Simulation summary

compound  symmetry  case  functional  highest power factor over relaxation time (300 K) [×10¹⁰ W/(m K² s)]  highest power factor over relaxation time (600 K) [×10¹⁰ W/(m K² s)]  highest power factor over relaxation time (900 K) [×10¹⁰ W/(m K² s)]
orthorhombic BaCl2·H2O  Pnma  n-type conduction  HSE06 + SOC  3.1  9.9  19